Calculated properties

HISS run on O vacancy with added N near the interface of amorphous Al2O3 on β-Ga2O3(-201), 1.1 Å into the a-Al2O3 from interface 1 (remark: one site in one model; the same calculation in HSE06 missed its lab check) finished: Fermi-level position of the +3/+2 charge-state crossover above the β-Ga2O3 VBM = 1.12 eV, Fermi-level position of the +2/0 charge-state crossover above the β-Ga2O3 VBM = 2.65 eV, Fermi-level position of the 0/-1 charge-state crossover above the β-Ga2O3 VBM = 3.84 eV